GGA-PBEsol gives LiCd2AlSe4 (space group I-4) a theoretical min. direct gap of 1.643 eV.